First-principles data

At the kinetic Monte Carlo on r2SCAN (our DFT code) level, atomic oxygen on the Ir(111) surface following a 1000 L O₂ exposure at 350 K shows an O_ads coverage of 0.56 ML.
At the kinetic Monte Carlo on BEEF-vdW (VASP) level, oxygen on W(110), after 100 L of O2 at 300 K shows an O_ads coverage of 1 ML.